Computed values

With r2SCAN, we obtain for the (La$_{\mathrm{Hf}}$ + V$_{\mathrm{O}}$) complex in polar orthorhombic hafnium(IV) oxide (Pca2$_{1}$) (ground-state structure at each charge state q) (remark: not checked against measurements) a relaxation volume ΔV$_{rel}$ of the 0 charge state of 8.8 Å3.
With DD-r2SCAN, we obtain for the (O$_{\mathrm{As}}$ + Si$_{\mathrm{As}}$) complex in zinc-blende gallium monoarsenide (ground-state structure at each charge state q) a relaxation volume ΔV$_{rel}$ of the 0 charge state of -15.9 Å3, a lowest (most negative or least positive) strain derivative of the formation energy among defect orientations, (001) biaxial tension, q = 0 of 79 meV/%, a maximum dE_f/dε over defect orientations for biaxial tensile strain in the (001) plane, charge state 0 of 97 meV/%, a strain sensitivity of the defect formation energy under [110] uniaxial tensile stress, signed minimum over orientations (q = 0) of 1 meV/% and a rate of change of the formation energy with uniaxial-stress tensile strain along [110], q = 0, highest value over orientations of 80 meV/%.
With DD-r2SCAN, we obtain for the (Li$_{\mathrm{Ga}}$ + Mn$_{\mathrm{Ga}}$) complex in wurtzite gallium mononitride (ground-state structure at each charge state q) (remark: not checked against measurements) a relaxation volume ΔV$_{rel}$ of the 0 charge state of -0.9 Å3, a rate of change of formation energy with (001) in-plane biaxial tensile strain at charge 0 of 1 meV/%, a strain sensitivity of the defect formation energy under [100] uniaxial tensile stress, signed minimum over orientations (q = 0) of -2 meV/% and a rate of change of the formation energy with uniaxial-stress tensile strain along [100], q = 0, highest value over orientations of 5 meV/%.
With HSE06, we obtain for Ge on Si's site next to O on N's site in β-Si3N4 (P63/m) (in its lowest form at each charge) (remark: not checked against measurements) a V$_{rel}$ (q = -1, E$_{F}$ = VBM) of 4.2 Å3, a V$_{rel}$ (q = -1, E$_{F}$ = CBM) of 2.0 Å3, a sensitivity of the defect formation energy to biaxial tensile strain in the (001) plane, charge state -1, electron chemical potential at the VBM of -179 meV/%, a dE_f/dε for uniaxial stress ∥ [100] (ε > 0 in tension, q = -1, E$_{F}$ = E$_{VBM}$, min. over orientations) of -129 meV/% and a strain coefficient of the formation energy (tension positive) for uniaxial loading along [100] with free lateral relaxation, most positive over orientations, charge -1, Fermi level at E$_{V}$ of 42 meV/%.
Calculations on the (Ca$_{\mathrm{Al}}$ + H$_{\mathrm{i}}$) complex in α-aluminum(III) oxide (ground-state structure at each charge state q) with HSE06 (remark: not checked against measurements) yield a V$_{rel}$ (q = +2, E$_{F}$ = VBM) of 17.1 Å3 and a V$_{rel}$ (q = +2, E$_{F}$ = CBM) of 33.5 Å3.
With HSE06, we obtain for the (Pt$_{\mathrm{Si}}$ + Sb$_{\mathrm{Si}}$) complex in c-elemental silicon (ground-state structure at each charge state q) (remark: the spin is unsure) a relaxation volume ΔV$_{rel}$ of the 0 charge state of 10.3 Å3, a lowest (most negative or least positive) strain derivative of the formation energy among defect orientations, (001) biaxial tension, q = 0 of -149 meV/%, a maximum dE_f/dε over defect orientations for biaxial tensile strain in the (001) plane, charge state 0 of -44 meV/%, a strain sensitivity of the defect formation energy under [110] uniaxial tensile stress, signed minimum over orientations (q = 0) of -96 meV/% and a rate of change of the formation energy with uniaxial-stress tensile strain along [110], q = 0, highest value over orientations of 31 meV/%.
Calculations on the (Mg$_{\mathrm{Si}}$ + C$_{\mathrm{i}}$) complex in 4H-carborundum (ground-state structure at each charge state q) with DD-r2SCAN (remark: not checked against measurements) yield a V$_{rel}$ (q = -2, E$_{F}$ = VBM) of 18.4 Å3, a V$_{rel}$ (q = -2, E$_{F}$ = CBM) of 17.4 Å3, a sensitivity of the defect formation energy to biaxial tensile strain in the (001) plane, charge state -2, electron chemical potential at the VBM of -455 meV/%, a dE_f/dε for uniaxial stress ∥ [100] (ε > 0 in tension, q = -2, E$_{F}$ = E$_{VBM}$, min. over orientations) of -301 meV/% and a strain coefficient of the formation energy (tension positive) for uniaxial loading along [100] with free lateral relaxation, most positive over orientations, charge -2, Fermi level at E$_{V}$ of -122 meV/%.
With DD-r2SCAN, we obtain for the (O$_{\mathrm{N}}$ + Ti$_{\mathrm{Al}}$) complex in w-aluminium nitride (ground-state structure at each charge state q) (remark: not checked against measurements) a relaxation volume ΔV$_{rel}$ of the 0 charge state of 5.7 Å3, a rate of change of formation energy with (001) in-plane biaxial tensile strain at charge 0 of -196 meV/%, a strain sensitivity of the defect formation energy under [100] uniaxial tensile stress, signed minimum over orientations (q = 0) of -79 meV/% and a rate of change of the formation energy with uniaxial-stress tensile strain along [100], q = 0, highest value over orientations of -51 meV/%.
With r2SCAN, we obtain for interstitial P in Mo3Si (Pm-3n) (another low site, P next to 5 Mo and 2 Si, host Mo displaced off the lattice sites, 1.22 Å from the nearest ideal Mo site) (remark: rough, from a coarse k-mesh) a defect relaxation volume of 19.0 Å3.
With r2SCAN, we obtain for germanium interstitial at the 90° Shockley partial in cubic Ge (germanium) (Fd$\bar{3}$m) (Burgers vector 1/6⟨112⟩, line along ⟨110⟩, glide plane (111), core structure: glide set, with the single-period reconstruction, one defect per 16.1 Å of line) a relaxation volume Ω$_{rel}$ in the bulk for charge state 0 of 23.7 Å3.
With r2SCAN, we obtain for the (Sr$_{\mathrm{Hf}}$ + Ta$_{\mathrm{Hf}}$) complex in ordered Hf$_{0.5}$Zr$_{0.5}$O$_{2}$ (Pc) (ordered alloy, lowest-energy configuration for each charge state) (remark: the spin is unsure; the pair may not be bound; not checked against measurements) a V$_{rel}$ (q = -3, E$_{F}$ = VBM) of 15.9 Å3, a V$_{rel}$ (q = -3, E$_{F}$ = CBM) of 9.7 Å3, a sensitivity of the defect formation energy to biaxial tensile strain in the (001) plane, charge state -3, electron chemical potential at the VBM of -182 meV/% and a slope of defect formation energy vs. tensile strain, uniaxial stress along [100], charge -3, Fermi level at the valence band edge of -9 meV/%.
With r2SCAN, we obtain for the I$_{\mathrm{i}}$ defect in tetragonal Ti$_{2}$N (dititanium nitride) (P4$_{2}$/mnm) (lowest-energy configuration, first shell of I: 8 Ti + 3 N, host Ti/N no longer on lattice sites) (remark: rough, from a coarse k-mesh) a defect relaxation volume of 22.0 Å3.
Calculations on the Ta$_{\mathrm{i}}$ defect in cubic yttrium sesquioxide (Ia$\bar{3}$) (lowest-energy structure on the migration pathway) with r2SCAN (remark: not checked against measurements) yield a V$_{rel}$ (q = +2, E$_{F}$ = VBM) of 13.2 Å3 and a V$_{rel}$ (q = +2, E$_{F}$ = CBM) of 21.9 Å3.
With DD-r2SCAN, we obtain for the (Nb$_{\mathrm{Zr}}$ + V$_{\mathrm{Zr}}$) complex in monoclinic zirconium(IV) oxide (ground-state structure at each charge state q) (remark: not checked against measurements) a V$_{rel}$ (q = -4, E$_{F}$ = VBM) of 9.9 Å3 and a V$_{rel}$ (q = -4, E$_{F}$ = CBM) of 8.7 Å3.
Calculations on the (Hf$_{\mathrm{La}}$ + N$_{\mathrm{O}}$) complex in hexagonal lanthanum sesquioxide (ground-state structure at each charge state q) with HSE06 (remark: not checked against measurements) yield a relaxation volume ΔV$_{rel}$ of the 0 charge state of -1.9 Å3, a rate of change of formation energy with (001) in-plane biaxial tensile strain at charge 0 of 84 meV/% and a strain coefficient of the formation energy for uniaxial stress along [100], tension positive, charge state q = 0 of 14 meV/%.
With r2SCAN, we obtain for Zr on Ga's site next to a vacancy of Ga in beta-Ga2O3 (C2/m) (in its lowest form at each charge) (remark: not checked against measurements) a V$_{rel}$ (q = -2, E$_{F}$ = VBM) of 9.6 Å3, a V$_{rel}$ (q = -2, E$_{F}$ = CBM) of -4.9 Å3, a sensitivity of the defect formation energy to biaxial tensile strain in the (001) plane, charge state -2, electron chemical potential at the VBM of -72 meV/% and a slope of defect formation energy vs. tensile strain, uniaxial stress along [100], charge -2, Fermi level at the valence band edge of -87 meV/%.
With DD-r2SCAN, we obtain for the (F$_{\mathrm{O}}$ + N$_{\mathrm{O}}$) complex in tetragonal ZrSiO$_{4}$ (zirconium(IV) silicate) (I4$_{1}$/amd) (ground-state structure at each charge state q) (remark: not checked against measurements) a relaxation volume ΔV$_{rel}$ of the 0 charge state of 3.1 Å3, a rate of change of formation energy with (001) in-plane biaxial tensile strain at charge 0 of -52 meV/%, a strain sensitivity of the defect formation energy under [100] uniaxial tensile stress, signed minimum over orientations (q = 0) of -50 meV/% and a rate of change of the formation energy with uniaxial-stress tensile strain along [100], q = 0, highest value over orientations of 0 meV/%.
Calculations on Ta on Sn's site next to a vacancy of Sn in rutile SnO2 (P42/mnm) (in the lowest form on its migration path) with PBEsol (remark: not checked against measurements) yield a V$_{rel}$ (q = -3, E$_{F}$ = VBM) of 6.9 Å3 and a V$_{rel}$ (q = -3, E$_{F}$ = CBM) of -18.9 Å3.